HSE06 predicts that nitrogen substituting for oxygen in amorphous indium gallium oxide with In:Ga = 1:5 (O site with O–Ga bonds of 1.84, 1.85 and 2.14 Å before defect formation, εF at the CBM, μ = ½E(N2) and ½E(O2)) (remark: a learned potential made the glass; not checked against measurements, and a related check on crystals missed; a single hole may be bound too weakly; one site in one model) has a formation energy in charge state 0 of 4.38 eV.
r2SCAN+rVV10 on r2SCAN geometries predicts that the recoil ejection of Br from the surface of Br-modified Si(100) (10.2 Br atoms/nm² added to the clean p(2×2) buckled-dimer surface) (topmost Br, bonded to 1 surface Si atom, initial velocity along the outward normal, 1.18 nm² supercell, T = 0 K) (remark: the same calculation in r2SCAN missed its lab check on differences between elements' cohesive energies) has an unrelaxed removal energy of neutral Br (all atoms fixed) of 3.68 eV.
r2SCAN predicts that a Ga atom (bonded to 4 O at 1.82 to 1.90 Å) in amorphous In-Ga oxide (In:Ga = 3:1) (defect-free, quenched sample 7) (remark: such values missed their lab check; a learned potential made the glass) has a ⁷¹Ga quadrupole coupling C_Q (eQV_zz/h) of 14.4 MHz and a ηQ of 0.86.
TASK gives interstitial O in the Si4O5N2/Si(001) interface region (located 2.7 Å inside the amorphous Si4O5N2 layer from interface 1, coordinated by 1 N + 1 Si at charge 0 and by 2 Si at charge -2) (remark: one site in one model; not converged with the cell's size; the same calculation in HSE06 missed its lab check) an effective U for charge state -1 of 0.55 eV.
optB88-vdW//rev-vdW-DF2 predicts that CH2 on the (0001) surface of ruthenium precovered with 5.9 C2H5 species per nm² (periodic surface cell of 1.02 square nanometres) (remark: the same calculation in rev-vdW-DF2 missed its lab check on clean surfaces; the layer rearranges into a higher form than its reference, and a lower one may exist) has a formation energy relative to CH4(g) and H2(g) of 1.01 eV and an adsorption energy penalty vs. the clean surface (positive = weaker binding) of 0.50 eV.
transition-state theory with Eckart tunneling on ωB97M-V//ωB97X-D3(BJ) predicts that the reaction of SiH2ClOCH3 with CH3OH to form SiH2(OCH3)2 and HCl in the gas phase (remark: this method missed its lab check on rates; part of the path wasn't followed, so the barrier may be higher) has a log10(k∞/cm³ molecule⁻¹ s⁻¹) at 100 °C of -21.6, a log10(k∞/cm³ molecule⁻¹ s⁻¹) at 200 °C of -20.1, a log10(k∞/cm³ molecule⁻¹ s⁻¹) at 300 °C of -19.2 and a log10(k∞/cm³ molecule⁻¹ s⁻¹) at 400 °C of -18.5.
RPBE + transition-state theory with a kT/h prefactor gives a near-interface Ga dangling bond with three As back-bonds at Al2O3/In0.5Ga0.5As(110) (0.8 Å into the In0.5Ga0.5As from interface 2, the lower (110) face of In0.5Ga0.5As against Al2O3, total charge 0, reaction: Ga-H → H in one of that atom's back bonds) (remark: one path at one site in one model; the bonds that change differ from those named; not checked against measurements) a log10 of the forward rate constant (s⁻¹) from the ZPE-corrected barrier at 125 °C of -3.6, a log10 of the forward rate constant (s⁻¹) from the ZPE-corrected barrier at 400 °C of 3.4, a common logarithm of the zero-point-corrected back-reaction rate in s⁻¹ at 125 °C of 7.9 and a common logarithm of the zero-point-corrected back-reaction rate in s⁻¹ at 400 °C of 10.2.
HSE06 ΔSCF on r2SCAN+rVV10 geometries gives a C atom (bonded to 3 H and O) of intact adsorbed MeOH on fluorinated (101) surface of anatase TiO2 carrying 5.2 terminal (singly bonded) and 5.2 bridging F per nm² (θ = 0.86 nm⁻²) (remark: its lab check passed, but had no case like this) a binding energy Eb of the carbon 1s level with respect to the vacuum level of the surface without adsorbates (calibrated to one measured line) of 293.08 eV.
collision-limit rate theory on ωB97M-V//ωB97X-D3(BJ) predicts that the gas-phase ligand exchange CuI + HN(CH3)2 → Cu(N(CH3)2) + HI (remark: this method missed its lab check on rates; no saddle was found, and the real rate may be far lower; the pair may be trapped as a complex) has a log10 k∞ at 100 °C (upper limit, k∞ in cm³ molecule⁻¹ s⁻¹) of -36.7, a log10 k∞ at 200 °C (upper limit, k∞ in cm³ molecule⁻¹ s⁻¹) of -31.0, a log10 k∞ at 300 °C (upper limit, k∞ in cm³ molecule⁻¹ s⁻¹) of -27.2 and a log10 k∞ at 400 °C (upper limit, k∞ in cm³ molecule⁻¹ s⁻¹) of -24.5.
r2SCAN+rVV10 with HSE06 band edges predicts that a Bi atom occupying an Al lattice site in ordered AlSb0.5As0.5 [P-4m2] (ordered alloy, chemical potentials referenced to the elemental phases) (remark: not checked against measurements) has an E_form (EF at midgap) of 1.98 eV and a favoured charge state with the Fermi energy at the middle of the band gap of 0.00 e.
HSE06 gives N on O's site next to a vacancy of O in beta-Ga2O3 [C2/m] (on the O site with 4 Ga neighbours at a mean 2.01 Å and the O site with 3 Ga neighbours at a mean 1.87 Å, net spin 1 μB at charge 0 and 0 μB at charge -1, in a metastable form at charge 0) (remark: one charge is never the lowest (negative U); the host also self-traps holes; such barriers missed their lab check, and real ones can be far lower) an activation barrier for capture of a hole at charge -1, Marcus model of 0.19 eV.
RPBE on rescaled r2SCAN geometries predicts that tantalum nitride (TaN) [Fm-3m] has a Fermi-level density of states D(EF) of the bulk crystal of 0.413 states/(eV atom).
r2SCAN predicts that an In atom (bonded to 5 O; 2.83 Å from the defect) at interstitial H (charge -1; as a hydroxyl; nearest metals In at 2.6 Å, In at 2.6 Å, In at 2.8 Å, In at 2.9 Å and In at 3.3 Å) in amorphous In-Ga oxide (In:Ga = 2:1) (remark: such values missed their lab check, which had only other elements; a learned potential made the glass; metals trap two of the electrons, and in HSE06 such forms are almost never as stable as charge +1) has a ¹¹⁵In C_Q of 152 MHz and a ηQ of 0.51.
B3LYP-D4/C-PCM predicts that Sn-O bond breaking in Sn(OH)3-OIn(OH)2(H2O) by aqueous H3PO4, as a cluster model of an oxide of In, Ga, Zn or Sn (IGZO, ITO and the like) (3 added explicit waters, c(etchant) = 1 mol/L, via initial addition of the new group to the metal) (remark: this method missed its lab check; the metal has fewer neighbors than in many solids, so may react far more easily than its film; the metal may hold too few waters; ωB97M-V's barriers on metals are below measured ones; forms with a further bridge, which can be much lower, were left out) has a ΔG at 25 °C from the lower to the upper of the two points defining the ωB97M-V barrier of 58.7 kJ/mol.
transition-state theory with Eckart tunneling on ωB97M-V//ωB97X-D3(BJ) predicts that gas-phase ligand exchange between ReF6 and BCl3 to form ReClF5 and BCl2F (remark: not checked against measurements; strong spin-orbit coupling is left out) has a log10 of the per-collision reaction probability at 100 °C in the high-pressure limit of -16.6, a log10 of the per-collision reaction probability at 200 °C in the high-pressure limit of -14.2, a log10 of the per-collision reaction probability at 300 °C in the high-pressure limit of -12.6 and a log10 of the per-collision reaction probability at 400 °C in the high-pressure limit of -11.5.
HISS gives C3≡Si• + CH3 near the polar-face SiO2/4H-SiC interface (0.8 Å into the 4H-SiC from its (0001) silicon-face interface with SiO2 (interface 1)) (remark: one site in one model; shallow levels aren't counted; a lower structure may be missing; its depth differs with its charge) a thermodynamically stable charge state over the entire 4H-SiC band gap of 0.00 e.
HSE06 gives a Zn atom occupying a Sn lattice site in rutile tin dioxide (charge +1, spin 3/2, about Cs symmetry, nucleus: O with 2 Sn at 2.15 to 2.16 Å and 1 Zn at 2.36 Å, with the most spin, mean of 2 alike) (remark: a lower, rearranged state exists) a local p-channel spin population (PAW-sphere projection) of 0.734 electrons.
PBEsol predicts that the band of the bend of OH bonded to Si (9 modes per cell) at the reacting site before the step O-H* + MoO2Cl2 → O-MoO2Cl* + HCl on fully OH-covered Si-face 4H-SiC(0001) surface (one OH on each surface Si) (slab model with a cell area of 1.0 nm²) (remark: not checked against measurements; an idealized termination) has a per-cell infrared absorption intensity for light polarized normal to the surface of 280 km/mol.
r2SCAN predicts that H_i near the interface between amorphous Al2O3 and β-Ga2O3(-201) (within amorphous Al2O3, 4.2 Å off interface 2, attached to 1 O in charge state q = +1, to 2 Al in charge state q = -1) (remark: one site in one model; one charge is only metastable; its depth differs with its charge; the same calculation in HSE06 missed its lab check) has a (+1/-1) charge transition level above the VBM of β-Ga2O3 of 4.01 eV.
HSE06 predicts that Mg on Hf's site next to W on Hf's site in monoclinic HfO2 [P21/c] (charge +1, spin 1/2, about C1 symmetry, nucleus: O with 1 Mg at 2.16 Å and 2 Hf at 2.17 to 2.24 Å, with the most spin) (remark: this charge is never the stable one) has a ¹⁷O principal hyperfine coupling constant (smallest in magnitude) of 83.0 MHz, an intermediate-magnitude principal value of the ¹⁷O hyperfine tensor of 83.8 MHz, a principal component of A(¹⁷O) with the largest absolute value of -302 MHz and a core-polarisation term of the isotropic ¹⁷O HFCC of 109 MHz.
PBEsol ΔSCF on r2SCAN+rVV10 geometries predicts that a surface Ga atom (bonded to 3 As, and to Cl of the adsorbate; 0.3 Å below the adsorbate-free surface's top heavy atom) beside reacted Si2Cl6 (split into Cl5Si2 (on As) and Cl (on Ga)) on pristine GaAs (110) facet (θ = 0.74 nm⁻²) (remark: its lab check passed, but had no case like this; other products may be lower) has a Ga 2p3/2 relative binding energy (substrate line set to zero) of 0.14 eV.
r2SCAN+rVV10 gives the reaction O-H* + GeMe4 → O-GeMe3* + CH4 (first ligand exchange) on hydroxylated α-Al2O3(0001), with 15.3 bridging OH per nm² (1.37 nm² cell) (remark: so low a frequency is only rough) an imaginary wavenumber of the transition state (lower limit) of 42 cm⁻¹.
DD-r2SCAN predicts that a Na substitutional in cubic diamond (carbon) (μ_tot(q = +1) = 0 μB, μ_tot(q = 0) = 1 μB, q = 0 in a metastable atomic configuration) (remark: the spin is unsure; may be a broken-symmetry spin state; such values missed their lab check) has a vertical optical emission energy, conduction band to defect, charge +1 before capture of 3.50 eV, a vertical optical ionization energy, electron to the conduction band, initial charge state 0 of 3.97 eV, a vertical emission energy for recombination of a valence band hole with the defect in charge state 0 of 1.61 eV and a vertical excitation energy from the VBM to the defect level, initial charge state +1 of 2.09 eV.
rev-vdW-DF2 gives the band of the rock of CH3 bonded to O (2 modes per cell) at the reacting site after the step O-H* + SiMe3(OMe) → O-SiMe2(OMe)* + CH4 on α-cristobalite SiO2(101) slab bearing 4.9 single silanols (≡Si-OH) per square nanometer of surface (slab model with a cell area of 1.6 nm²) (remark: such values missed their lab check in r2SCAN+rVV10; the product may have lower forms) a harmonic vibrational frequency (intensity-weighted average) of 1159 cm⁻¹.
PBE0-D3(BJ) on r2SCAN+rVV10 geometries gives the reaction La-O + HCl → La-Cl + H-O of one molecule with one La-O bond in LaAlO3 in non-crystalline form (single 2.5 Å bond chosen for low ETS, 6 O around the attacked La, 1 Al and 3 La around the leaving O, whose other bonds make 91°, 111° and 141° with this one) (remark: a learned potential made the glass; the molecule falls apart with no barrier) a calculated zone-centre energy gap of the cell at the product geometry of 6.13 eV.
RPBE gives a single Co adatom on Mo(110) with Cr in a quarter of its top layer (remark: the same calculation in r2SCAN+rVV10 missed its lab check on metal adatoms; functionals disagree on its spin; the added element's arrangement is assumed) a ΔE_ads from the free atom (negative = exothermic) of -4.040 eV.
HSE06 on r2SCAN geometries predicts that an O atom (bonded to 2 In and 2 Zn; 3.58 Å from the defect) at an O vacancy (charge +2; the missing O was bonded to 1 In and 3 Zn; nearest metals In at 1.9 Å, Zn at 2.2 Å, Zn at 2.6 Å, Zn at 3.0 Å and Zn at 3.3 Å) in amorphous In-Zn oxide (In:Zn = 1:1) (remark: such values missed their lab check; a learned potential made the glass; includes a lasting rearrangement of the glass) has a NQCC C_Q for ¹⁷O of 3.05 MHz.
rev-vdW-DF2 on r2SCAN+rVV10 geometries predicts that the reaction Si-O + H2S → Si-SH + H-O of one molecule with one Si-O bond in organosilicate glass (SiCOH) with one methyl group to each Si (modelled as Si22C22O33H66) (at one 1.62 Å bond picked as typical, with the attacked Si bonded to 3 O and 1 C, and the leaving O to 2 Si at an angle of 148° to the bond) (remark: not checked against measurements; the glass is a bond-switching model) has a ΔE(free molecule + empty glass → pre-reaction complex) of -0.39 eV.
ωB97M-V/SMD//B3LYP-D4 with 12 explicit outer waters gives ligand exchange in water ([Sn(C2H3O2)(H2O)3]⁺ + C2H3O2⁻ ⇄ [Sn(C2H3O2)2(H2O)2] + H2O) (ligand, in any protonation state: acetate) (remark: this method missed its lab check; the method's mean absolute error on like measurements is 2.5 log units) a binding constant expressed as log10 K at 25 °C of 3.5 and a standard Gibbs energy of reaction (ΔrG°) at 25 °C of -19.9 kJ/mol.
HSE06 on r2SCAN geometries gives an O atom (bonded to 1 Ga and 2 Zn at 1.84 to 1.99 Å) in amorphous Ga-Zn oxide (Ga:Zn = 2:1) (defect-free, quenched sample 5) (remark: such values missed their lab check; a learned potential made the glass) a NQCC C_Q for ¹⁷O of 5.52 MHz.
rev-vdW-DF2 gives splitting of Ir(CH2CHCH2)(CO)* into co-products Ir(CH2CHCH2)* and CO* on the (100) face of iridium (remark: this method puts whole depositions too far uphill) a reaction energy at infinite separation of the adsorbed species of -0.06 eV.
HSE06 gives interstitial Ru in galena (PbS) [Fm-3m] (with the pure elements as reservoirs) (remark: a lower state may be missing; a hybrid suits this metal reservoir poorly; not checked against measurements) an E_form (EF at midgap) of 2.56 eV, a favoured charge state with the Fermi energy at the middle of the band gap of 2 e, a ΔEf(q = +3) with the Fermi energy at the VBM of 1.55 eV, a ΔEf(q = +2) with the Fermi energy at the VBM of 1.76 eV and a ΔEf(q = 0) with the Fermi energy at the VBM of 2.69 eV.